Computed values

r²SCAN run on NdNi2Ge2 (I4/mmm) finished: mass per unit volume = 8.10 g/cc, formation energy ΔEcp relative to the most competing phases = -46 meV/atom, electronic density of states at the Fermi level N(EF) = 0.67 per eV per atom
r2SCAN+rVV10 run on Cd(C6H4N5)2·2H2O (P21/c) finished: mass per unit volume = 2.07 g/cc, formation energy ΔEcp relative to the most competing phases = 224 meV/atom, cohesive energy per atom = 4.84 eV per atom